Formula	Case	Functional	Remark	Result
(111) surface of germanium with one H atop every top-layer Ge atom	etch step (*Ge)SiBr3 + Br(g) → *Ge• + SiBr4(g) (Br• breaking the last Si-Ge back bond, from the Si side), 1.25 nm² supercell	RPBE//r2SCAN+rVV10	not checked against measurements; its electronic state is in doubt; without the halogen atom's spin-orbit coupling	reaction energy (from the separated reactants to the separated products) -1.97 eV; reaction energy (from the separated reactants to the adsorbed products, before desorption) -1.74 eV
reaction IrF6* + Si* → IrF5* + SiF* on the Ir(100) surface	-	optB88-vdW//rev-vdW-DF2	this method puts whole depositions too far uphill	reaction energy (each species adsorbed separately) -3.03 eV
the reaction CH2NH* → CH2N* + H* on Al/Cu-terminated η2-CuAl(001) (axes b < c < a)	-	optB88-vdW//rev-vdW-DF2	not checked against measurements	reaction energy (each species adsorbed separately) 0.51 eV
reaction CH3* → CH2* + H* on Si-terminated NbSi2(10-12) precovered with 7.8 CH3 per nm²	supercell area of 1.53 nm²	r2SCAN+rVV10//rev-vdW-DF2	not checked against measurements; the surface itself rearranges; the layer rearranges into a higher form than its reference, and a lower one may exist; an adsorbed state may be short-lived; may include a further rebuilding of the surface	reaction energy (each species adsorbed separately) -0.28 eV
elementary step SiH3CH3* → CH3* + SiH3* on CoSi(100) (Co/Si termination) precovered with 8.5 Cl per nm²	supercell area of 1.17 nm²	rev-vdW-DF2	not checked against measurements; the surface itself rearranges	reaction energy (each species adsorbed separately) 1.28 eV
reaction TaH3Cp2* → TaH3(Cp)* + (Cp)* on N-terminated ε-TaN(10-11)	-	RPBE//rev-vdW-DF2	this method puts whole depositions too far uphill; an adsorbate's ring lies on the surface, and has nearly left its metal	reaction energy (each species adsorbed separately) -1.85 eV
surface reaction Me-amd(ads) + CH3CH2OH(ads) → HMe-amd(ads) + CH3CH2O(ads) on Co(0001)	HMe-amd: N,N'-dimethylacetamidine, Me-amd: N,N'-dimethylacetamidinate	optB88-vdW//rev-vdW-DF2	not checked against measurements	reaction energy (each species adsorbed separately) -0.39 eV
splitting of surface-bound Ni(CH2CHCH2) into surface-bound Ni(CH2CHCH) and H on the Al/Ni-terminated (110) face of NiAl already carrying 6.4 Al(CH3) adsorbates per square nanometer	supercell area of 0.94 nm²	rev-vdW-DF2	this method puts whole depositions too far uphill; the layer rearranges into a higher form than its reference, and a lower one may exist; an adsorbed state may be short-lived	reaction energy (each species adsorbed separately) 0.82 eV
the reaction Al(EtCp)Cl2* → AlCl2* + (EtCp)* on Al-terminated Ni2Al3(10-11)	-	optB88-vdW//rev-vdW-DF2	this method puts whole depositions too far uphill	reaction energy (each species adsorbed separately) -0.30 eV
RhO(hfac)* -> Rh(hfac)* + O* on the Rh(100) surface	hfac: hexafluoroacetylacetonate	r2SCAN+rVV10//rev-vdW-DF2	this method puts whole depositions too far uphill; a bond is so stretched that an adsorbate may be little more than its pieces	reaction energy (each species adsorbed separately) 0.19 eV
AlN(0001) with 3/4 ML F, relative to top-layer Al	etch step *AlF + *N + HF(g) + H2O(g) → *AlF-F + *N-H + H2O(g) (HF splitting its H-F bond over AlF and N, with H2O as the proton's relay), site containing one N initially bound to Al atoms 1.91, 1.93, 1.94 and 1.95 Å away, 1.00 nm² slab cell	r2SCAN+rVV10	not checked against measurements; other bonds change too; the polar slab has an unscreened field	reaction energy (from the separated reactants to the separated products, at the best site found) -1.56 eV
reaction MoI* → Mo* + I* on Mo/Si-terminated tetragonal MoSi2(110)	-	RPBE//rev-vdW-DF2	this method puts whole depositions too far uphill	reaction energy (each species adsorbed separately) 0.57 eV
MgF2(110)	ligand transfer F* + BCl3 → Cl* + BFCl2, which hands Cl to a top Mg atom (originally bonded to 5 F; already with 1 Cl in place of as many F), 1.58 nm² cell	HSE06-D3(BJ)//r2SCAN+rVV10	not checked against measurements; the product has a lower form	reaction energy (from the separated reactants to the separated products) 0.37 eV; desorption energy of the gaseous product 0.74 eV
reaction Ti(Cp)* + H* → Ti* + CpH* on Si/Ti-terminated Ti5Si3(0001)	-	optB88-vdW//rev-vdW-DF2	this method puts whole depositions too far uphill; the program warned about an electronic state	reaction energy (each species adsorbed separately) 2.03 eV
the reaction Ru(chd)(CO)3* + O* → Ru(chd)(CO)2* + CO2* on Ru(10-15)	chd: 1,3-cyclohexadiene	RPBE//rev-vdW-DF2	this method puts whole depositions too far uphill	reaction energy (each species adsorbed separately) 0.06 eV
reaction MoCp2* → Mo(cyclo[CCHCHCHCH])(Cp)* + H* on Si-terminated Mo5Si3(110)	-	r2SCAN+rVV10//rev-vdW-DF2	this method puts whole depositions too far uphill	reaction energy (each species adsorbed separately) -0.81 eV
α-quartz SiO2(0001) with 9.7 F per nm²	etch step (*O)SiF3 + *Si-F → *O-*Si + SiF4(g) (SiF4 leaving, with a neighbour's F; once the site has reacted with 1 HF), 1.44 nm² cell	RPBE//r2SCAN+rVV10	r2SCAN+rVV10 missed its lab check on desorption	reaction energy (to the separated products) 1.65 eV
reaction Ru(acac)2(CO)2* → Ru(acac)(CO)2* + acac* on Al/Ru-terminated RuAl(110)	acac: acetylacetonate	optB88-vdW//rev-vdW-DF2	this method puts whole depositions too far uphill	reaction energy (each species adsorbed separately) -1.52 eV
scission of Al(C2H5)Cl2* into AlCl2* and C2H5* on Al-terminated ZrAl3 (110) in the D0₂₃ (ZrAl3-type) structure	-	optB88-vdW//rev-vdW-DF2	this method puts whole depositions too far uphill	reaction energy (each species adsorbed separately) 0.32 eV
the reaction Co(tmeda)Cl2* + H* → Co(tmeda)Cl* + HCl* on Si-terminated CoSi2(111)	tmeda: tetramethylethylenediamine	optB88-vdW//rev-vdW-DF2	this method puts whole depositions too far uphill	reaction energy (each species adsorbed separately) 0.63 eV
reaction CH2CHCH2O* + O* → CH2CHCHO* + OH* on the Ni(111) surface	-	r2SCAN+rVV10//rev-vdW-DF2	not checked against measurements	reaction energy (each species adsorbed separately) -0.25 eV
bare GaP(110)	etch step (*F)(*PF)GaF2 → the surface without it + GaF3(g) (GaF3 leaving; once the site has reacted with 3 F2), 1.25 nm² cell	r2SCAN+rVV10	not checked against measurements	reaction energy (to the separated products) 1.95 eV; desorption energy of the gaseous product 1.98 eV
hydroxylated rutile SnO2(110), with 4.7 terminal OH and 4.7 bridging OH per nm²	reaction O-H* + Sn(OMe)4 → O-Sn(OMe)3* + MeOH (first ligand exchange), 1.29 nm² cell	rev-vdW-DF2//r2SCAN+rVV10	not checked against measurements; sensitive to the slab's thickness	reaction energy (from the separated reactants to the separated products, at the best site found) -0.90 eV
step HF* → F* + H* on HfSi(210) (Si termination, axes b < c < a)	-	optB88-vdW//rev-vdW-DF2	not checked against measurements	reaction energy (each species adsorbed separately) -1.45 eV
biaxially strained GaAs(110) (−3.0% in plane, otherwise clean)	reaction H* + H* → H2(g) (recombinative desorption) at two bonded surface atoms (Ga-H and As-H), 1.27 nm² supercell	RPBE//r2SCAN+rVV10	not checked against measurements	reaction energy (to the separated products) -0.25 eV; reaction energy (to the adsorbed products, before desorption) -0.17 eV; desorption energy of the gaseous product -0.08 eV
Ge-terminated Si(001)-2×1, otherwise clean	reaction Ga(C2H5)2* → GaC2H5* + H* + C2H4(g) (β-hydride elimination; the group's β H atom goes to a surface Ge atom that is three or more bonds from its site) at the two atoms of one dimer (Ge-Ga(C2H5)2 and Ge-H), cell area 2.36 nm²	HSE06-D3(BJ)//r2SCAN+rVV10	not checked against measurements; the surface rearranged as it relaxed	reaction energy (to the separated products) 0.73 eV; reaction energy (to the adsorbed products, before desorption) 0.26 eV; desorption energy of the gaseous product 0.47 eV
fluorine-terminated m-ZrO2(-111) with a F surface density of 18.0 nm⁻²	ligand transfer F* + AlCl(CH3)2 → Cl* + AlF(CH3)2, which hands Cl to a top Zr atom (originally bonded to 5 F and 3 O; already with 1 Cl in place of as many F), 1.33 nm² supercell	ωB97M-V//r2SCAN+rVV10	not checked against measurements; the ligand ends on another atom; the starting surface has a lower form; the surface is metastable, as it has a lower form	reaction energy (from the separated reactants to the separated products) 0.09 eV; desorption energy of the gaseous product 1.05 eV
β-Si3N4(0001) with 6.0 NH2 and 6.0 NH per nm²	etch step (*N)2(*NH)Si(NH2) + HCl(g) + H2O(g) → (*N)2(*NH)SiCl + H2O(g) + NH3(g) (HCl replacing NH2, with H2O as the proton's relay), 1.50 nm² cell	rev-vdW-DF2//r2SCAN+rVV10	not checked against measurements	reaction energy (from the separated reactants to the separated products) -0.43 eV; reaction energy (from the separated reactants to the adsorbed products, before desorption) -1.14 eV; desorption energy of both gaseous products 0.71 eV
reaction Ti(CH3)2(Cp)* → Ti(CH3)2* + (Cp)* on Si/Ti-terminated C54-TiSi2(131) (axes a < b < c)	-	r2SCAN+rVV10//rev-vdW-DF2	this method puts whole depositions too far uphill	reaction energy (each species adsorbed separately) -0.40 eV
fluorinated α-Al2O3(0001), θ(F) = 15.3 nm⁻²	ligand transfer F* + SiCl4 → Cl* + SiFCl3, which hands Cl to a top Al atom (originally bonded to 3 O and 3 F; already with 2 Cl in place of as many F), 1.37 nm² supercell	r2SCAN+rVV10	not checked against measurements; a surface atom is also pulled from its site	reaction energy (from the separated reactants to the adsorbed products, before desorption) 1.31 eV
hydroxylated hexagonal La2O3(0001) surface with 10.0 OH/nm²	reaction OH* + tBuOH → OtBu* + H2O (surface group's replacement), 1.20 nm² supercell	rev-vdW-DF2//r2SCAN+rVV10	not checked against measurements; the product isn't quite the equation's	reaction energy (from the separated reactants to the separated products) 0.08 eV; reaction energy (from the separated reactants to the adsorbed products, before desorption) -0.61 eV; desorption energy of the gaseous product 0.69 eV
adsorbed Al(C2H5)3Cl → adsorbed Al(C2H5)3 + adsorbed Cl on θ-CuAl2(101) with Al/Cu termination	-	rev-vdW-DF2	this method puts whole depositions too far uphill	reaction energy (each species adsorbed separately) -0.34 eV